DFT-PBEsol predicts that O on N's site in a stack of monoclinic HfO2(010) between TiN(001) electrodes with 3.7 more O per nm² (outermost electrode layer at interface 1, site coordinated by 5 Ti, 9.4×10¹³ cm⁻²) (remark: one site in one model; not checked against measurements) has an E_f(E_F,electrode) relative to molecular O₂ and molecular N₂ of -2.32 eV.